DFT results

Compound  System  Theory  Remark  Energy change on dissociation at 0 K [eV]
unimolecular decomposition MoCl(CO)⁻ → Cl + Mo(CO)⁻ in vacuum  -  ωB97M-V//ωB97X-D3(BJ)  not checked against measurements; a ground state's spin is unsure; spin-contaminated  5.32
HONO⁻(g) → NO⁻(g) + OH(g)  parent molecule: nitrous acid  ωB97M-V//ωB97X-D3(BJ)  not checked against measurements  2.29
the gas-phase dissociation SiI⁺ → Si⁺ + I  -  ωB97M-V//ωB97X-D3(BJ)  not checked against measurements  3.80
the gas-phase dissociation SiH(OSiH3)⁻ → SiH⁻ + SiH3O  -  ωB97M-V//ωB97X-D3(BJ)  not checked against measurements  4.78
the gas-phase dissociation Hf(tBu)(OMe)3⁺ → Hf(OMe)3 + tBu⁺  -  ωB97M-V//ωB97X-D3(BJ)  not checked against measurements  2.56
the gas-phase dissociation Zr(NH2)2(NMe2)2⁺ → Zr(NH2)2(NMe2)⁺ + NMe2  -  ωB97M-V//ωB97X-D3(BJ)  not checked against measurements  2.26
gas-phase dissociation Ti(vinyl)Cl3⁺ (rearranged) → Ti(vinyl)Cl2 + Cl⁺  -  ωB97M-V//ωB97X-D3(BJ)  not checked against measurements; unsure, as CCSD(T) disagrees  8.02
loss of a neutral Li atom from gaseous LiBr⁺ to give Br⁺  -  ωB97M-V//ωB97X-D3(BJ)  not checked against measurements  6.94